DFT results

MACE-MPA-0 (machine-learned potential) predicts that Y4SeO2 (space group R-3m, #166) (remark: without LO-TO splitting) has an ω_max(Γ) of 273 cm⁻¹.
PET-OMat-S (machine-learned potential) predicts that Ti3Mo3CN2 (space group P31m, #157) (remark: without LO-TO splitting) has an ω_max(Γ) of 652 cm⁻¹.
SevenNet-l3i5 (machine-learned potential) predicts that PdPt3Ga8 (space group Pm-3m, #221) (remark: without LO-TO splitting) has an ω_max(Γ) of 158 cm⁻¹.
DFT-PBEsol predicts that ScNi3B2 (space group P6/mmm, #191) (remark: without LO-TO splitting) has an ω_max(Γ) of 630 cm⁻¹.